Calculated properties

Cu (space group Fm-3m), Ni-Cl pair (Ni on Cu's site and Cl on Cu's site), 108-site supercell, 4.41 Å apart, on lattice sites 4.37 Å apart, sharing 2 host neighbours by PBEsol on rescaled r2SCAN geometries (remark: the same calculation in r2SCAN missed its lab check on indium's pairs in Cu and Ag) → E_bind (> 0 attractive, < 0 repulsive) 0.014 eV
cubic Mo (space group Im-3m), Al_Mo-B_i pair, 108-site supercell, 3.51 Å apart, sharing 2 host neighbours, B beside 6 Mo by PBEsol on rescaled r2SCAN geometries (remark: not checked against measurements; too high if a lone guest has a lower form; the interaction reaches far, so further shells and periodic images may matter) → E_bind (> 0 attractive, < 0 repulsive) 0.123 eV
one F atom on a free-standing trigonal prismatic (1H) WSe2 monolayer with one top-plane Se atom removed by RPBE-D3(0) on r2SCAN+rVV10 geometries (remark: barely checked against measurements) → E_b (most stable site, vs. free atom, positive when bound) 3.79 eV, deepest-site energy with respect to half a F2 molecule -2.81 eV, ΔE vs a pristine-sheet adatom (deepest site) -2.12 eV
one In atom on free-standing pristine monolayer 1H-MoS2, at 4% biaxial tension by HSE06+rVV10 on r2SCAN+rVV10 geometries (remark: the same calculation in r2SCAN+rVV10 missed its lab check) → adsorption energy at the most stable site, relative to the isolated atom (positive = bound) 2.19 eV, transition-state energy for penetration relative to the free atom 1.92 eV
cubic Ir (space group Fm-3m), Mn_Ir-N_i pair, 108-site supercell, 3.22 Å apart, sharing 2 host neighbours, N beside 4 Ir by RPBE on rescaled r2SCAN geometries (remark: not checked against measurements) → E_bind (> 0 attractive, < 0 repulsive) 0.022 eV
cubic Al (space group Fm-3m), Cu on one Al site paired with F displaced from the center of a second, vacant Al site, 108-site supercell by PBEsol on rescaled r2SCAN geometries (remark: the same calculation in r2SCAN missed its lab check on indium's pairs in Cu and Ag; may include binding to the vacancy beside F; may not be converged with the k-mesh) → binding energy E_b in the most energetically favorable arrangement identified (positive values indicate attraction) 0.053 eV
one lead atom on free-standing monolayer 1H-MoTe2 with oxygen in place of one tellurium of the upper face by HSE06+rVV10 on r2SCAN+rVV10 geometries (remark: the same calculation in r2SCAN+rVV10 missed its lab check) → adsorption energy at the most stable site, relative to the isolated atom (positive = bound) 1.80 eV, ΔE at the most stable site, relative to an adatom on the defect-free sheet -0.61 eV
isolated Zr atom on defective free-standing ML 1T-PtS2 (one V_S, upper S sublayer) by RPBE on r2SCAN+rVV10 geometries (remark: the same calculation in r2SCAN+rVV10 missed its lab check; at its deepest site the atom has taken the place of one Pt, which it pushed off; a lower state that displaces an atom of the sheet isn't counted) → adsorption energy at the most stable site, relative to the isolated atom (positive = bound) 7.04 eV, ΔE at the most stable site, relative to an adatom on the defect-free sheet -2.22 eV